Computed values

r2SCAN meta-GGA gives Ba8Pt5 (space group R-3m) a shear modulus of 11 GPa and a Young's modulus of 28 GPa.